Computed values

| formula | system | functional | remark | mean energy of the second-lowest majority-spin Ti d level in the conduction band (above the valence band edge) [eV] | bottom of the second-lowest majority-spin Ti d level in the conduction band (above the valence band edge) [eV] | top of the second-lowest majority-spin Ti d level in the conduction band (above the valence band edge) [eV] | filling of the second-lowest majority-spin Ti d level in the conduction band [%] | share on Ti of the second-lowest majority-spin Ti d level in the conduction band [%] |
|---|---|---|---|---|---|---|---|---|
| Ti-doped β-Ga2O3 (C2/m, 8.33% of Ga sites substituted, 3.2×10²¹ cm⁻³) | periodic array of neutral dopants, site beside 6 O, at the undoped r2SCAN lattice, no spin-orbit coupling | TASK on r2SCAN geometries | not checked against measurements | 7.10 | 6.16 | 7.87 | 0.0 | 55 |